Simulation summary

At the r2SCAN with a full core hole level, an O atom (neighbours Ga at 1.91 Å (which has 5 O), In at 2.03 Å (5 O), In at 2.15 Å (7 O), In at 2.51 Å (6 O)) in underdense amorphous InGaZnO4 of density 5.24 g/cm³ (defect-free, melt-quenched sample 2, broadened by 1 eV, energy scale aligned to the experimental peak of ZnO) (remark: not checked against measurements; a learned potential made the glass) shows a peak cross-section of the O K-edge absorption (1st of 4 peaks) of 1.19 Mb, a peak cross-section of the O K-edge absorption (2nd of 4 peaks) of 0.69 Mb, a peak cross-section of the O K-edge absorption (3rd of 4 peaks) of 0.70 Mb and a peak cross-section of the O K-edge absorption (4th of 4 peaks) of 0.43 Mb. At the r2SCAN with half a core hole level, an O atom (neighbours Zn at 1.86 Å (which has 4 O), In at 2.09 Å (5 O), In at 2.09 Å (6 O)) in amorphous indium zinc oxide with an atomic In:Zn ratio of 2:1 (defect-free, melt-quenched sample 6, broadened by 1 eV, energy scale aligned to the experimental peak of ZnO) (remark: not checked against measurements; a learned potential made the glass) shows a peak cross-section of the O K-edge absorption (1st of 3 peaks) of 1.08 Mb, a peak cross-section of the O K-edge absorption (2nd of 3 peaks) of 0.72 Mb and a peak cross-section of the O K-edge absorption (3rd of 3 peaks) of 0.47 Mb. According to LAK with a full core hole on r2SCAN geometries, an O atom (neighbours Ga at 1.83 Å (which has 4 O), Ga at 1.86 Å (4 O), Zn at 2.03 Å (4 O)) in amorphous gallium zinc oxide with an atomic Ga:Zn ratio of 1:1 (defect-free, melt-quenched sample 6, broadened by 1 eV, energy scale aligned to the experimental peak of ZnO) (remark: not checked against measurements; a learned potential made the glass) has a peak cross-section of the O K-edge absorption (1st of 5 peaks) of 0.86 Mb, a peak cross-section of the O K-edge absorption (2nd of 5 peaks) of 0.90 Mb, a peak cross-section of the O K-edge absorption (3rd of 5 peaks) of 0.77 Mb, a peak cross-section of the O K-edge absorption (4th of 5 peaks) of 0.62 Mb and a peak cross-section of the O K-edge absorption (5th of 5 peaks) of 0.37 Mb.